{"formula": "amorphous phase of In-Ga-Zn-O with 3:2:1 cation stoichiometry", "case": "O atom (bonded to 3 In and 1 Ga; 3.86 Å from the defect) at interstitial H (charge +1; as a hydroxyl; nearest metals Ga at 2.5 Å, In at 2.7 Å, Zn at 2.8 Å, Ga at 3.1 Å and In at 3.1 Å)", "xc": "DFT-r2SCAN", "remark": "such values missed their lab check; a learned potential made the glass; includes a lasting rearrangement of the glass", "oxygen-17 quadrupolar coupling C_Q [MHz]": 3.21, "electric-field-gradient (EFG) asymmetry η": 0.58}
{"formula": "indium zinc oxide (amorphous, 1 In per 3 Zn)", "case": "O atom (bonded to 1 In and 3 Zn; 3.15 Å from the defect) at an O vacancy holding one H (charge +1; as H on metal; the missing O was bonded to 4 Zn; nearest metals Zn at 1.9 Å, Zn at 2.0 Å, Zn at 2.0 Å, Zn at 3.0 Å and Zn at 3.5 Å)", "xc": "LAK on r2SCAN geometries", "remark": "such values missed their lab check; a learned potential made the glass", "oxygen-17 quadrupolar coupling C_Q [MHz]": 2.03}
{"formula": "amorphous phase of In-Ga-Zn-O with 2:1:2 cation stoichiometry", "case": "O atom (bonded to 1 In, 1 Ga and 2 Zn; 3.56 Å from the defect) at interstitial H (charge -1; as a hydroxyl; nearest metals In at 2.7 Å, Zn at 2.7 Å, Zn at 2.7 Å, Ga at 2.9 Å and Zn at 3.0 Å)", "xc": "LAK on r2SCAN geometries", "remark": "such values missed their lab check; a learned potential made the glass; metals trap two of the electrons, and in HSE06 such forms are almost never as stable as charge +1; includes a lasting rearrangement of the glass; the sign means little, as η is near 1", "oxygen-17 quadrupolar coupling C_Q [MHz]": -2.90}
{"formula": "a-InGaZnO₄ (cooling rate 3 K/ps)", "case": "O atom (bonded to 1 In, 1 Ga and 2 Zn; 2.68 Å from the defect) at an O vacancy holding one H (charge -1; as H on metal; the missing O was bonded to 3 Ga; nearest metals Ga at 1.7 Å, Ga at 2.0 Å, Ga at 2.2 Å, Ga at 3.0 Å and Zn at 3.3 Å)", "xc": "DFT-r2SCAN", "remark": "such values missed their lab check; a learned potential made the glass; metals trap two of the electrons, and in HSE06 such forms are almost never as stable as charge +1", "oxygen-17 quadrupolar coupling C_Q [MHz]": -2.25, "electric-field-gradient (EFG) asymmetry η": 0.55}
{"formula": "indium zinc oxide (amorphous, 2 In per 1 Zn)", "case": "O atom (bonded to 3 In and 1 Zn; 2.91 Å from the defect) at interstitial H (charge +1; as a hydroxyl; nearest metals In at 2.6 Å, In at 2.6 Å, In at 2.9 Å, In at 3.4 Å and In at 3.5 Å)", "xc": "HSE06 on r2SCAN geometries", "remark": "such values missed their lab check; a learned potential made the glass", "oxygen-17 quadrupolar coupling C_Q [MHz]": 3.33}
{"formula": "amorphous In-Zn oxide (In:Zn = 1:5)", "case": "O atom (bonded to 4 Zn; 3.95 Å from the defect) at interstitial H (charge +1; as a hydroxyl; nearest metals Zn at 2.3 Å, Zn at 2.4 Å, Zn at 2.6 Å, Zn at 2.7 Å and Zn at 2.8 Å)", "xc": "LAK on r2SCAN geometries", "remark": "such values missed their lab check; a learned potential made the glass; includes a lasting rearrangement of the glass", "oxygen-17 quadrupolar coupling C_Q [MHz]": -1.94}
{"formula": "amorphous phase of In-Ga-Zn-O with 1:4:1 cation stoichiometry", "case": "O atom (bonded to 3 Ga at 1.88 to 1.95 Å), pristine structure from quench run 3", "xc": "DFT-r2SCAN", "remark": "such values missed their lab check; a learned potential made the glass", "oxygen-17 quadrupolar coupling C_Q [MHz]": 4.50, "electric-field-gradient (EFG) asymmetry η": 0.74}
{"formula": "indium gallium oxide (amorphous, 1 In per 2 Ga)", "case": "O atom (bonded to 1 In and 3 Ga; 2.86 Å from the defect) at an O vacancy holding two H (charge 0; as two H on metals; the missing O was bonded to 2 In and 1 Ga; nearest metals Ga at 1.9 Å, Ga at 2.7 Å, In at 2.9 Å, Ga at 3.2 Å and In at 3.3 Å)", "xc": "LAK on r2SCAN geometries", "remark": "such values missed their lab check; a learned potential made the glass", "oxygen-17 quadrupolar coupling C_Q [MHz]": -1.86}